First-principles data

| Formula | Symmetry | Theory | Remark | Result |
|---|---|---|---|---|
| Ta2GaC | R3m | PET-OMat-S (machine-learned potential) | - | shear modulus (Hill average) 106.8 GPa; Young's modulus (Hill average) 270.1 GPa; elastic constant C11 329.3 GPa; elastic constant C12 113.6 GPa; elastic constant C13 134.6 GPa; elastic constant C33 294.2 GPa |
| Al₂Se₅ | I4/m, no. 87 | PBEsol | - | shear modulus (Hill average) 23.92 GPa; Young's modulus (Hill average) 55.41 GPa; elastic constant C11 59.06 GPa; elastic constant C12 -6.13 GPa; elastic constant C13 14.05 GPa; elastic constant C33 100.2 GPa |
| Al₃NPAs | P3m1, no. 156 | PBEsol | - | shear modulus (Hill average) 37.74 GPa; Young's modulus (Hill average) 99.88 GPa; elastic constant C11 137.4 GPa; elastic constant C12 71.30 GPa; elastic constant C13 57.59 GPa; elastic constant C33 207.1 GPa |
| Cu2InAlO4 | C2/m | PET-OMAD-S (machine-learned potential) | - | shear modulus (Hill average) 54.22 GPa; Young's modulus (Hill average) 145.4 GPa; Poisson's ratio (Hill average) 0.341; longitudinal speed of sound in a polycrystal 6.186 km/s; transverse speed of sound in a polycrystal 3.038 km/s; elastic Debye temperature 446.6 K |
| In6P5As | Pmm2 | PET-OMAD-S (machine-learned potential) | - | shear modulus (Hill average) 30.32 GPa; Young's modulus (Hill average) 78.37 GPa; Poisson's ratio (Hill average) 0.292; Vickers hardness (empirical estimate) 4.579 GPa; longitudinal speed of sound in a polycrystal 4.584 km/s; transverse speed of sound in a polycrystal 2.484 km/s |
| ZrRu₄Ga₃ | P4/mmm, no. 123 | MACE-MPA-0 (machine-learned potential) | - | shear modulus (Hill average) 92.40 GPa; Young's modulus (Hill average) 240.1 GPa; elastic constant C11 302.7 GPa; elastic constant C12 135.6 GPa; elastic constant C13 140.4 GPa; elastic constant C33 362.3 GPa |
| ordered InSnI₀.₅Br₂.₅ | Cm, no. 8 | PET-MAD-S 1.6 (machine-learned potential) | - | shear modulus (Hill average) 3.24 GPa; Young's modulus (Hill average) 8.80 GPa; highest zone-centre vibration of the computed cell 162.7 cm⁻¹; energy of mixing from InSnI3 and InSnBr3 in the C2/m structure 1.606 meV/atom; Poisson's ratio (Hill average) 0.356; longitudinal speed of sound in a polycrystal 1.814 km/s |
| ScAl₂N₃ | I4̄m2, no. 119 | GAM | - | shear modulus (Hill average) 67.51 GPa; Young's modulus (Hill average) 178.0 GPa; elastic constant C11 317.9 GPa; elastic constant C12 40.77 GPa; elastic constant C13 128.8 GPa |
| ordered Mg₀.₅Zn₀.₅KF₃ | Fm3̄m, no. 225 | SevenNet-l3i5 (machine-learned potential) | - | shear modulus (Hill average) 37.30 GPa; Young's modulus (Hill average) 95.00 GPa; elastic constant C11 122.1 GPa; elastic constant C12 43.79 GPa; elastic constant C44 36.13 GPa; Poisson's ratio (Hill average) 0.273 |
| CaZrSe2 | P63/mmc | SevenNet-l3i5 (machine-learned potential) | - | shear modulus (Hill average) 40.64 GPa; Young's modulus (Hill average) 103.3 GPa; elastic constant C11 111.2 GPa; elastic constant C12 51.21 GPa; elastic constant C13 50.15 GPa; elastic constant C33 156.7 GPa |
| CdHg5S2Te4 | P3m1 | Stillinger-Weber (force field) | - | shear modulus (Hill average) 17.21 GPa; Young's modulus (Hill average) 46.22 GPa; elastic constant C11 74.09 GPa; elastic constant C12 38.13 GPa; elastic constant C13 34.77 GPa; elastic constant C33 77.09 GPa |
| MgLu₂HfO₆ | R3̄, no. 148 | PBEsol | - | shear modulus (Hill average) 70.08 GPa; Young's modulus (Hill average) 174.5 GPa; elastic constant C11 325.6 GPa; elastic constant C12 118.3 GPa; elastic constant C13 39.61 GPa |
| Ga₂AlAsSe₂S | Cm, no. 8 | PBE0-1/3 | - | shear modulus (Hill average) 27.88 GPa; Young's modulus (Hill average) 68.61 GPa; highest zone-centre vibration of the computed cell 508.0 cm⁻¹; energy of mixing from Ga2AlAsSe3 and Ga2AlAsS3 in the Cm structure -8.305 meV/atom; Poisson's ratio (Hill average) 0.231; longitudinal speed of sound in a polycrystal 4.323 km/s |
| Ba2IrO6 | Fm-3m | MACE-MPA-0 (machine-learned potential) | - | shear modulus (Hill average) 16.35 GPa; Young's modulus (Hill average) 44.45 GPa; elastic constant C11 72.60 GPa; elastic constant C12 42.84 GPa; elastic constant C44 17.41 GPa; Poisson's ratio (Hill average) 0.360 |
| TaCo₃Zn₂ | P4/mmm, no. 123 | PET-OMat-S (machine-learned potential) | - | shear modulus (Hill average) 61.17 GPa; Young's modulus (Hill average) 163.4 GPa; elastic constant C11 211.5 GPa; elastic constant C12 176.3 GPa; elastic constant C13 116.9 GPa; elastic constant C33 247.6 GPa |
| Mo₃Si₄Ge₂ | C2, no. 5 | MACE-MPA-0 (machine-learned potential) | - | shear modulus (Hill average) 139.0 GPa; Young's modulus (Hill average) 344.7 GPa; highest zone-centre vibration of the computed cell 367.7 cm⁻¹; energy of mixing from MoSi2 and MoGe2 in the P6222 structure 29.79 meV/atom; Poisson's ratio (Hill average) 0.240; longitudinal speed of sound in a polycrystal 7.536 km/s |
| B₄P₂AsSb | P3m1, no. 156 | PBEsol | - | shear modulus (Hill average) 114.2 GPa; Young's modulus (Hill average) 269.4 GPa; elastic constant C11 294.5 GPa; elastic constant C12 84.71 GPa; elastic constant C13 30.02 GPa; elastic constant C33 384.0 GPa |
| ordered LuIn₀.₅Ga₀.₅N₂ | Amm2, no. 38 | PBEsol | - | shear modulus (Hill average) 41.93 GPa; Young's modulus (Hill average) 114.2 GPa; Poisson's ratio (Hill average) 0.361; longitudinal speed of sound in a polycrystal 4.843 km/s; transverse speed of sound in a polycrystal 2.256 km/s |
| ZnSiN₂ | R3̄m, no. 166 | PET-OMAD-S+D3(BJ) (machine-learned potential) | - | shear modulus (Hill average) 120.6 GPa; Young's modulus (Hill average) 314.2 GPa; elastic constant C11 545.4 GPa; elastic constant C12 146.1 GPa; elastic constant C13 113.5 GPa; elastic constant C33 550.1 GPa |
| InGa₄AlNSb₅ | Cm, no. 8 | PET-OMat-S (machine-learned potential) | - | shear modulus (Hill average) 26.75 GPa; Young's modulus (Hill average) 67.63 GPa; Poisson's ratio (Hill average) 0.264; longitudinal speed of sound in a polycrystal 3.972 km/s; transverse speed of sound in a polycrystal 2.249 km/s; elastic Debye temperature 247.3 K |
| Ba₂HFCl₂ | P4̄m2, no. 115 | optPBE-vdW | - | shear modulus (Hill average) 19.32 GPa; Young's modulus (Hill average) 49.90 GPa; elastic constant C11 68.24 GPa; elastic constant C12 22.58 GPa; elastic constant C13 30.28 GPa |
| ordered SnS₀.₂Se₀.₆Te₀.₂ | R3m, no. 160 | SevenNet-l3i5 (machine-learned potential) | - | shear modulus (Hill average) 14.22 GPa; Young's modulus (Hill average) 37.59 GPa; elastic constant C11 67.26 GPa; elastic constant C12 25.83 GPa; elastic constant C13 27.45 GPa; elastic constant C33 35.95 GPa |
| MgSiF₆ | Fm3̄m, no. 225 | PBEsol | - | shear modulus (Hill average) 48.20 GPa; Young's modulus (Hill average) 122.3 GPa; elastic constant C11 211.4 GPa; elastic constant C12 26.69 GPa; elastic constant C44 30.21 GPa |
| VMoWS₄ | Cm, no. 8 | MACE-MPA-0 (machine-learned potential) | not the ground state | shear modulus (Hill average) 68.64 GPa; Young's modulus (Hill average) 167.6 GPa; highest zone-centre vibration of the computed cell 370.0 cm⁻¹; energy of mixing from VMo2S4 and VW2S4 in the C2/m structure 2.454 meV/atom; Poisson's ratio (Hill average) 0.221; longitudinal speed of sound in a polycrystal 5.300 km/s |
| NbIrPb | F4̄3m, no. 216 | r2SCAN | - | shear modulus (Hill average) 60.41 GPa; Young's modulus (Hill average) 162.3 GPa; elastic constant C11 254.6 GPa; elastic constant C12 132.3 GPa; elastic constant C44 59.94 GPa |
| Sr₃Al₂O₆ | I4/mmm, no. 139 | MACE-MPA-0 (machine-learned potential) | - | shear modulus (Hill average) 70.14 GPa; Young's modulus (Hill average) 176.1 GPa; elastic constant C11 188.2 GPa; elastic constant C12 126.5 GPa; elastic constant C13 58.56 GPa; elastic constant C33 218.4 GPa |
| Mg₂CoAl₃ | P6₃/mmc, no. 194 | PET-OMat-S (machine-learned potential) | - | shear modulus (Hill average) 48.77 GPa; Young's modulus (Hill average) 122.6 GPa; elastic constant C11 140.6 GPa; elastic constant C12 56.36 GPa; elastic constant C13 48.33 GPa; elastic constant C33 168.9 GPa |
| AuCuInGaTeSe3 | P1 | PET-OMat-S (machine-learned potential) | - | shear modulus (Hill average) 16.05 GPa; Young's modulus (Hill average) 42.88 GPa; highest zone-centre vibration of the computed cell 219.8 cm⁻¹; energy of mixing from AuCuInGaTe4 and AuCuInGaSe4 in the I-4 structure 7.275 meV/atom; Poisson's ratio (Hill average) 0.335; longitudinal speed of sound in a polycrystal 3.220 km/s |
| NbV₂Mo | F4̄3m, no. 216 | PET-OMAD-S (machine-learned potential) | - | shear modulus (Hill average) 30.20 GPa; Young's modulus (Hill average) 85.78 GPa; elastic constant C11 256.6 GPa; elastic constant C12 140.8 GPa; elastic constant C44 18.92 GPa; Poisson's ratio (Hill average) 0.420 |
| Mo₃Bi | Pm3̄n, no. 223 | PET-OMAD-S (machine-learned potential) | - | shear modulus (Hill average) 82.04 GPa; Young's modulus (Hill average) 218.0 GPa; elastic constant C11 375.7 GPa; elastic constant C12 130.0 GPa; elastic constant C44 62.28 GPa; Poisson's ratio (Hill average) 0.329 |
| NbVW | Imma | PET-MAD-S 1.6 (machine-learned potential) | - | shear modulus (Hill average) 81.12 GPa; Young's modulus (Hill average) 212.2 GPa; Poisson's ratio (Hill average) 0.307; longitudinal speed of sound in a polycrystal 5.125 km/s; transverse speed of sound in a polycrystal 2.702 km/s; elastic Debye temperature 354.6 K |
| Pt₅AlGe | P4/mmm, no. 123 | PET-OMat-S (machine-learned potential) | - | shear modulus (Hill average) 69.86 GPa; Young's modulus (Hill average) 187.0 GPa; elastic constant C11 254.8 GPa; elastic constant C12 168.3 GPa; elastic constant C13 159.9 GPa; elastic constant C33 250.7 GPa |